First-principles data

According to r²SCAN, an O atom (bonded to 1 Ga and 2 Zn at 1.87 to 2.05 Å) in amorphous InGaZnO4 (a-InGaZnO4) (defect-free, quenched sample 4) (remark: such values missed their lab check; a learned potential made the glass) has a ¹⁷O quadrupolar coupling constant C_Q of 3.28 MHz and a ηQ of 0.62.